InGaZnO4 (amorphous, low density, 5.24 g/cm³), In atom (neighbours O at 2.08, 2.16, 2.17 and 2.20 Å; nearest metal In at 2.93 Å; 2.22 Å from the defect) with the most spin in its sphere at an O vacancy (charge +1; the missing O was bonded to 1 In and 2 Zn; nearest metals Zn at 2.0 Å, In at 2.2 Å, Zn at 2.9 Å, Ga at 3.1 Å and Ga at 3.3 Å) / HSE06 on r2SCAN geometries (remark: not checked against measurements; a learned potential made the glass; it may ionize in a larger cell; this method's Ga and In couplings were 30 to 70% too small in two measured radicals; the isotropic part lacks core polarization; this form is never the stable one in HSE06) / isotropic ¹¹⁵In hyperfine coupling 4093 MHz / principal ¹¹⁵In hyperfine value (smallest in size) 4046 MHz / principal ¹¹⁵In hyperfine value (middle in size) 4049 MHz / principal ¹¹⁵In hyperfine value (largest in size) 4184 MHz
amorphous In-Ga-O with In:Ga = 1:5, In atom (neighbours O at 2.06, 2.10, 2.18, 2.20, 2.28 and 2.41 Å; nearest metal Ga at 2.96 Å; 4.02 Å from the defect) at an O vacancy (charge +1; the missing O was bonded to 3 Ga; nearest metals Ga at 1.7 Å, Ga at 1.9 Å, Ga at 2.2 Å, Ga at 3.4 Å and Ga at 3.5 Å) / LAK on r2SCAN geometries (remark: not checked against measurements; a learned potential made the glass; the isotropic part lacks core polarization; this form is never the stable one in HSE06) / isotropic ¹¹⁵In hyperfine coupling 60.9 MHz / principal ¹¹⁵In hyperfine value (smallest in size) 57.9 MHz / principal ¹¹⁵In hyperfine value (middle in size) 58.1 MHz / principal ¹¹⁵In hyperfine value (largest in size) 66.7 MHz
amorphous indium gallium zinc oxide with an atomic ratio of In:Ga:Zn = 1:3:6, In atom (neighbours O at 2.09, 2.09, 2.13, 2.23 and 2.40 Å; nearest metal Zn at 3.02 Å; 5.68 Å from the defect) at an O vacancy (charge +1; the missing O was bonded to 1 Ga and 2 Zn; nearest metals Zn at 1.8 Å, Ga at 1.8 Å, Ga at 2.8 Å, Zn at 2.9 Å and Zn at 3.4 Å) / r2SCAN (remark: not checked against measurements; a learned potential made the glass; it may ionize in a larger cell; this method's Ga and In couplings were 30 to 70% too small in two measured radicals; the isotropic part lacks core polarization; this form is never the stable one in HSE06) / isotropic ¹¹⁵In hyperfine coupling 69.0 MHz / principal ¹¹⁵In hyperfine value (smallest in size) 68.4 MHz / principal ¹¹⁵In hyperfine value (middle in size) 68.5 MHz / principal ¹¹⁵In hyperfine value (largest in size) 70.0 MHz
amorphous In-Ga-O with In:Ga = 1:1, In atom (neighbours O at 2.08, 2.10, 2.20, 2.21, 2.24 and 2.35 Å; nearest metal In at 3.15 Å; 4.95 Å from the defect) at an O vacancy (charge +1; the missing O was bonded to 3 Ga; nearest metals Ga at 1.9 Å, Ga at 2.2 Å, Ga at 2.2 Å, Ga at 3.3 Å and In at 3.3 Å) / LAK on r2SCAN geometries (remark: not checked against measurements; a learned potential made the glass; it may ionize in a larger cell; the isotropic part lacks core polarization; this form is never the stable one in HSE06) / isotropic ¹¹⁵In hyperfine coupling 121 MHz / principal ¹¹⁵In hyperfine value (smallest in size) 117 MHz / principal ¹¹⁵In hyperfine value (middle in size) 118 MHz / principal ¹¹⁵In hyperfine value (largest in size) 128 MHz
amorphous indium gallium zinc oxide with an atomic ratio of In:Ga:Zn = 4:2:3, In atom (neighbours O at 2.05, 2.08, 2.11, 2.20 and 2.22 Å; H at 2.18 Å; nearest metal Ga at 3.23 Å; 2.18 Å from the defect) at interstitial H (charge 0; as H on metal; nearest metals In at 2.0 Å, In at 2.2 Å, Ga at 2.3 Å, In at 2.5 Å and In at 3.3 Å) / LAK on r2SCAN geometries (remark: a learned potential made the glass; the isotropic part lacks core polarization; this form is never the stable one in HSE06) / isotropic ¹¹⁵In hyperfine coupling -156 MHz / principal ¹¹⁵In hyperfine value (smallest in size) -151 MHz / principal ¹¹⁵In hyperfine value (middle in size) -154 MHz / principal ¹¹⁵In hyperfine value (largest in size) -163 MHz
amorphous indium gallium zinc oxide with an atomic ratio of In:Ga:Zn = 2:1:1, In atom (neighbours O at 2.06, 2.09, 2.11 and 2.32 Å; nearest metal Ga at 3.13 Å; 1.92 Å from the defect) with the most spin in its sphere at an O vacancy (charge +1; the missing O was bonded to 4 In; nearest metals In at 1.9 Å, In at 2.3 Å, In at 2.5 Å, In at 2.7 Å and In at 3.6 Å) / HSE06 on r2SCAN geometries (remark: not checked against measurements; a learned potential made the glass; this method's Ga and In couplings were 30 to 70% too small in two measured radicals; the isotropic part lacks core polarization; this form is never the stable one in HSE06) / isotropic ¹¹⁵In hyperfine coupling 2478 MHz / principal ¹¹⁵In hyperfine value (smallest in size) 2395 MHz / principal ¹¹⁵In hyperfine value (middle in size) 2397 MHz / principal ¹¹⁵In hyperfine value (largest in size) 2642 MHz